| formula | case | method | remark | result |
|---|---|---|---|---|
| amorphous InGaZnO4 | In atom (bonded to 6 O; 3.52 Å from the defect) at an O vacancy (charge +2; the missing O was bonded to 3 In and 1 Zn; nearest metals In at 2.2 Å, Zn at 2.3 Å, In at 2.4 Å, In at 2.6 Å and Ga at 3.1 Å) | HSE06 on r2SCAN geometries | such values missed their lab check, which had only other elements; a learned potential made the glass | ¹¹⁵In quadrupole coupling C_Q (eQV_zz/h) -171 MHz |
| amorphous In-Ga-Zn oxide (In:Ga:Zn = 2:1:2) | In atom (bonded to 5 O; to 6 O without the defect; 4.00 Å from the defect) at an O vacancy (charge +2; the missing O was bonded to 3 In; nearest metals In at 2.2 Å, In at 2.9 Å, In at 3.0 Å, Zn at 3.1 Å and Ga at 3.6 Å) | LAK on r2SCAN geometries | such values missed their lab check, which had only other elements; a learned potential made the glass; the sign means little, as η is near 1 | ¹¹⁵In quadrupole coupling C_Q (eQV_zz/h) 187 MHz |
| amorphous In-Ga-Zn oxide (In:Ga:Zn = 3:1:2) | In atom (bonded to 5 O at 2.04 to 2.33 Å), defect-free, quenched sample 3 | LAK on r2SCAN geometries | such values missed their lab check, which had only other elements; a learned potential made the glass | ¹¹⁵In quadrupole coupling C_Q (eQV_zz/h) -293 MHz |
| In-Ga-Zn oxide (amorphous, 3:1:1 metal atomic ratio) | In atom (bonded to 4 O; to 5 O without the defect; 3.46 Å from the defect) at interstitial H (charge -1; as a hydroxyl; nearest metals In at 2.7 Å, In at 2.7 Å, In at 3.0 Å, In at 3.3 Å and In at 3.5 Å) | HSE06 on r2SCAN geometries | such values missed their lab check, which had only other elements; a learned potential made the glass; it may ionize in a larger cell; metals trap two of the electrons, and in HSE06 such forms are almost never as stable as charge +1 | ¹¹⁵In quadrupole coupling C_Q (eQV_zz/h) -236 MHz |
| amorphous In-Ga-Zn oxide (In:Ga:Zn = 4:1:1) | In atom (bonded to 5 O and 2 H; to 6 O without the defect; 2.17 Å from the defect) at an O vacancy holding two H (charge 0; as two H on metals; the missing O was bonded to 3 In and 1 Ga; nearest metals In at 2.2 Å, In at 2.2 Å, In at 2.2 Å, Ga at 2.3 Å and In at 3.1 Å) | r2SCAN | such values missed their lab check, which had only other elements; a learned potential made the glass | ¹¹⁵In quadrupole coupling C_Q (eQV_zz/h) 129 MHz; asymmetry ηQ of the quadrupole coupling tensor 0.57 |
| amorphous In-Ga-O with In:Ga = 3:1 | In atom (bonded to 6 O; 3.36 Å from the defect) at interstitial H (charge -1; as H on metal; nearest metals In at 1.9 Å, In at 2.0 Å, Ga at 2.8 Å, Ga at 3.2 Å and In at 3.4 Å) | r2SCAN | such values missed their lab check, which had only other elements; a learned potential made the glass; usually not the lowest form at this charge | ¹¹⁵In quadrupole coupling C_Q (eQV_zz/h) 159 MHz; asymmetry ηQ of the quadrupole coupling tensor 0.73 |
| In-Ga-Zn oxide (amorphous, 5:1:6 metal atomic ratio) | In atom (with a share of the trapped electrons; neighbours O at 2.10, 2.10 and 2.13 Å; nearest metal In at 2.86 Å; 1.85 Å from the defect) at an O vacancy (charge 0; the missing O was bonded to 2 In and 2 Zn; nearest metals Zn at 1.7 Å, In at 1.8 Å, In at 2.0 Å, Zn at 2.4 Å and Zn at 3.1 Å) | HSE06 on r2SCAN geometries | such values missed their lab check, which had only other elements; a learned potential made the glass | ¹¹⁵In quadrupole coupling C_Q (eQV_zz/h) -86 MHz; asymmetry ηQ of the quadrupole coupling tensor 0.61 |
| amorphous In-Zn-O with In:Zn = 1:3 | In atom (bonded to 6 O; 3.83 Å from the defect) at an O vacancy holding two H (charge +2; as one H on metal and a hydroxyl; the missing O was bonded to 2 In and 2 Zn; nearest metals Zn at 1.8 Å, Zn at 2.3 Å, In at 2.5 Å, In at 2.6 Å and Zn at 2.8 Å) | HSE06 on r2SCAN geometries | such values missed their lab check, which had only other elements; a learned potential made the glass | ¹¹⁵In quadrupole coupling C_Q (eQV_zz/h) -82 MHz |
| In-Ga-Zn oxide (amorphous, 4:2:3 metal atomic ratio) | In atom (bonded to 6 O at 2.10 to 2.32 Å) (the lower in coupling of 2 such), quenched, defect-free, sample ID 5 | r2SCAN with semicore states | such values missed their lab check, which had only other elements; a learned potential made the glass | ¹¹⁵In quadrupole coupling C_Q (eQV_zz/h) -211 MHz |
| amorphous In2O3 | In atom (bonded to 5 O at 2.08 to 2.24 Å) (the lower in coupling of 2 such), defect-free, quenched sample 3 | HSE06 on r2SCAN geometries | such values missed their lab check, which had only other elements; a learned potential made the glass | ¹¹⁵In quadrupole coupling C_Q (eQV_zz/h) 103 MHz |
| In-Ga-Zn oxide (amorphous, 2:1:3 metal atomic ratio) | In atom (bonded to 6 O; 3.32 Å from the defect) at an O vacancy (charge 0; the missing O was bonded to 2 In and 1 Zn; nearest metals Zn at 1.7 Å, In at 1.9 Å, In at 2.1 Å, In at 3.3 Å and Zn at 3.5 Å) | r2SCAN | such values missed their lab check, which had only other elements; a learned potential made the glass; it may ionize in a larger cell | ¹¹⁵In quadrupole coupling C_Q (eQV_zz/h) -159 MHz; asymmetry ηQ of the quadrupole coupling tensor 0.64 |
| In-Ga-Zn oxide (amorphous, 10:1:1 metal atomic ratio) | In atom (bonded to 5 O at 2.07 to 2.29 Å), quenched, defect-free, sample ID 3 | r2SCAN | such values missed their lab check, which had only other elements; a learned potential made the glass | ¹¹⁵In quadrupole coupling C_Q (eQV_zz/h) 125 MHz; asymmetry ηQ of the quadrupole coupling tensor 0.82 |
| In-Ga-Zn oxide (amorphous, 2:2:1 metal atomic ratio) | In atom (bonded to 6 O; 3.34 Å from the defect) at interstitial H (charge -1; as a hydroxyl; nearest metals Zn at 2.5 Å, In at 2.7 Å, In at 2.8 Å, Ga at 2.9 Å and Zn at 2.9 Å) | LAK on r2SCAN geometries | such values missed their lab check, which had only other elements; a learned potential made the glass; it may ionize in a larger cell; metals trap two of the electrons, and in HSE06 such forms are almost never as stable as charge +1; includes a lasting rearrangement of the glass | ¹¹⁵In quadrupole coupling C_Q (eQV_zz/h) 145 MHz |
| In-Ga-Zn oxide (amorphous, 3:2:1 metal atomic ratio) | In atom (bonded to 6 O; 3.31 Å from the defect) at interstitial H (charge -1; as a hydroxyl; nearest metals Zn at 2.6 Å, Ga at 2.6 Å, In at 2.8 Å, Ga at 2.9 Å and Zn at 3.3 Å) | LAK on r2SCAN geometries | such values missed their lab check, which had only other elements; a learned potential made the glass; metals trap two of the electrons, and in HSE06 such forms are almost never as stable as charge +1; includes a lasting rearrangement of the glass | ¹¹⁵In quadrupole coupling C_Q (eQV_zz/h) -386 MHz |
| In-Ga-Zn oxide (amorphous, 5:1:3 metal atomic ratio) | In atom (bonded to 6 O; 2.58 Å from the defect) at an O vacancy holding two H (charge +2; as one H on metal and a hydroxyl; the missing O was bonded to 3 In and 1 Zn; nearest metals In at 2.0 Å, In at 2.5 Å, In at 2.6 Å, Zn at 2.6 Å and In at 3.6 Å) | LAK on r2SCAN geometries | such values missed their lab check, which had only other elements; a learned potential made the glass | ¹¹⁵In quadrupole coupling C_Q (eQV_zz/h) -132 MHz |
| amorphous In-Ga-Zn oxide (In:Ga:Zn = 2:1:1) | In atom (bonded to 6 O at 2.14 to 2.24 Å), defect-free, quenched sample 2 | HSE06 on r2SCAN geometries | such values missed their lab check, which had only other elements; a learned potential made the glass | ¹¹⁵In quadrupole coupling C_Q (eQV_zz/h) 122 MHz |
| amorphous In-Zn-O with In:Zn = 1:1 | In atom (bonded to 6 O at 2.12 to 2.57 Å), quenched, defect-free, sample ID 3 | r2SCAN with semicore states | such values missed their lab check, which had only other elements; a learned potential made the glass | ¹¹⁵In quadrupole coupling C_Q (eQV_zz/h) -231 MHz |
| amorphous In-Ga-Zn oxide (In:Ga:Zn = 1:1:2) | In atom (bonded to 5 O at 2.10 to 2.19 Å), defect-free, quenched sample 3 | r2SCAN with semicore states | such values missed their lab check, which had only other elements; a learned potential made the glass | ¹¹⁵In quadrupole coupling C_Q (eQV_zz/h) 207 MHz |
| amorphous In-Ga-O with In:Ga = 1:1 | In atom (bonded to 6 O at 2.04 to 2.38 Å), quenched, defect-free, sample ID 3 | HSE06 on r2SCAN geometries | such values missed their lab check, which had only other elements; a learned potential made the glass | ¹¹⁵In quadrupole coupling C_Q (eQV_zz/h) 273 MHz |